When I4/mmm In(001) on P42/mnm IrO2(110) is calculated with r2SCAN+rVV10, the work of separation is 2.36 J m-2, the d_min (film–substrate) is 2.19 Å and the ΔΦ (In relative to IrO2) is -2.16 eV.
When Cu(001)/Pd2Si(0001) is calculated with r2SCAN+rVV10, the work of separation is 2.89 J m-2, the effective work of adhesion min(W_sep, 2γ_metal) is 2.89 J m-2, the angle of contact is 64 ° and the interfacial distance is 1.78 Å.
When R32 Ni3S2(01-12) grown on Cm AlGa3N4(010) [wurtzite (11-20)] is calculated with r2SCAN+rVV10 (remark: this method failed a lab check: work of separation), the work of separation is 1.87 J m-2.
When P63/mmc CuScO2(11-22) grown on Pnnm FeSe2(101) is calculated with r2SCAN+rVV10, the work of separation is 1.18 J m-2, the d_min (film–substrate) is 2.01 Å and the interfacial dipole energy is -0.30 eV.
When P-4m2 AlGaAs2(100) [zincblende (110)] grown on Pnma P2O5(100) is calculated with r2SCAN+rVV10, the work of separation is 0.36 J m-2, the d_min (film–substrate) is 1.83 Å and the interfacial dipole energy is -1.22 eV.
When Pm-3m HoHg(110) grown on F-43m ErNiSb(110) is calculated with r2SCAN+rVV10 (remark: this method failed a lab check: work of separation), the work of separation is 2.13 J m-2.
We ran r2SCAN+rVV10 on Pbcn W2C(101) grown on Fm-3m Cs2SnCl6(111) (remark: this method failed a lab check: work of separation) and found that its work of separation is 1.75 J m-2.
When Fm-3m ScN(100) grown on Pmn21 Cu2HgSiS4(110) is calculated with r2SCAN+rVV10, the work of separation is 0.59 J m-2, the d_min (film–substrate) is 2.12 Å and the interfacial dipole energy is -1.11 eV.
We ran r2SCAN+rVV10 on Fddd TiGe2(010) grown on Pm-3m Cu3Au(100) and found that its work of separation is 2.63 J m-2, its d_min (film–substrate) is 2.29 Å and its ΔΦ (TiGe2 relative to Cu3Au) is 0.18 eV.
When Fm-3m NiO(100) grown on Fd-3m Ge(100) is calculated with r2SCAN+rVV10, the work of separation is 1.11 J m-2, the d_min (film–substrate) is 2.40 Å and the interfacial dipole energy is -0.18 eV.
We ran r2SCAN+rVV10 on I-42d CuBSe2(103) on C2/c Ta2O5(100) and found that its work of separation is 0.78 J m-2, its d_min (film–substrate) is 1.33 Å and its interfacial dipole energy is 0.67 eV.
When R3m Ga3PO7(11-20) on F-43m SiC(100) is calculated with r2SCAN+rVV10, the work of separation is 3.32 J m-2, the d_min (film–substrate) is 1.59 Å and the interfacial dipole energy is 0.11 eV.
We ran r2SCAN+rVV10 on I4/m Ti5Te4(110) grown on P42/nmc HfO2(001) (remark: this method failed a lab check: work of separation) and found that its work of separation is 0.99 J m-2.
We ran r2SCAN+rVV10 on Pnnm PtO2(110) grown on Pna21 ZnCl2(010) and found that its work of separation is 1.60 J m-2, its d_min (film–substrate) is 1.93 Å and its interfacial dipole energy is 0.23 eV.
When P-4m2 AlInAs2(001) [zincblende (100)] on P4/nmm BiOF(001) is calculated with r2SCAN+rVV10, the work of separation is 0.46 J m-2, the d_min (film–substrate) is 2.36 Å and the interfacial dipole energy is 0.76 eV.
We ran r2SCAN+rVV10 on P42/nmc Zn3P2(100) on I-42d CuGaSe2(110) and found that its work of separation is 1.36 J m-2, its d_min (film–substrate) is 2.25 Å and its interfacial dipole energy is -0.12 eV.